Calculated properties

A surface Ta atom (bonded to 5 N, and to C of the adsorbate; 0.6 Å below the adsorbate-free surface's top heavy atom) beside intact adsorbed Pt(MeCp)Me3 on bare, distorted (100) surface of cubic TaN (adsorbed at an areal density of 0.65/nm²) was studied in PBEsol ΔSCF on r2SCAN+rVV10 geometries (remark: its lab check passed, but had no case like this; the thin slab distorts; the surface is metastable, as it has a lower form; partly dissociated, with a bond stretched by over 18%; the slab is probably too thin, so it may be 0.4 eV off; its calibration, in a metal, may not carry over), where its Ta 4f7/2 core-level binding energy relative to EF (calibrated against one experimental peak) equals 23.78 eV.
A surface Ta atom (bonded to 10 Ta, and to C of the adsorbate; 0.1 Å above the adsorbate-free surface's top heavy atom; one of 3 alike) beside reacted InMe3 (split into CH3In (on Ta) and 2 × CH3 (on Ta)) on adsorbate-free Ta(110) (adsorbed at an areal density of 0.81/nm²) was studied in PBEsol ΔSCF on r2SCAN+rVV10 geometries (remark: its lab check passed, but had no case like this; other products may be lower), where its Ta 4f7/2 core-level binding energy relative to EF (calibrated against one experimental peak) equals 21.98 eV and its Ta 4f7/2 binding energy shift relative to the substrate peak equals 0.41 eV.